{"formula": "O-precovered W(110) (θ = 0.5 ML, threefold hollows, 2×1 structure)", "case": "reaction MoO2Cl2 → MoO2Cl* + Cl*, cell footprint 1.13 nm²", "xc": "rev-vdW-DF2//r2SCAN+rVV10", "remark": "not checked against measurements; a structure isn't fully relaxed; other bonds change too", "reaction energy (from the separated reactants to the adsorbed products, with the surface annealed) [eV]": -2.43}
{"formula": "unpassivated a-HfO₂ slab without adsorbates", "case": "tetrakis(dimethylamido)hafnium adsorbed on a full inhibitor layer of butanethiol (bound by BuSH → C4H9S* + H*; 0.8 per nm²), A = 1.19 nm², P = 10 Pa", "xc": "transition-state theory on HSE06-D3(BJ)//r2SCAN+rVV10", "remark": "not checked against measurements; one patch of a glass that a learned potential made; with estimated vibrations", "log10 of the equilibrium fractional coverage by the intact molecule, ignoring reactions (250 °C)": 0.0}